We ran LDA on hexagonal CuCaSi (P6_3/mmc) and found that its magnetic moment per atom is 0.0 μB per atom.

When orthorhombic ScSI (Pmmn) is calculated with rev-vdW-DF2, the magnetic moment per atom is 0.0 μB per atom.

When cubic rubidium hexafluoronickelate(IV) (Fm-3m) is calculated with r²SCAN, the magnetic moment per atom is 0.0 μB per atom.

When triclinic BaSe2H2 (P-1) is calculated with r2SCAN+rVV10, the magnetic moment per atom is 0.0 μB per atom.

We ran r²SCAN on hexagonal Au4BaNa (P6/mmm) and found that its magnetic moment per atom is 0.0 μB per atom.

We ran r2SCAN+rVV10 on rhombohedral GaCdSbSe (R3m) and found that its magnetic moment per atom is 0.0 μB per atom.

When orthorhombic PtPdMg (Cmmm) is calculated with r²SCAN, the magnetic moment per atom is 0.0 μB per atom.

When cubic NiPS (P2_13) is calculated with r²SCAN (remark: the magnetic order is undecided), the magnetic moment per atom is 0.2 μB per atom.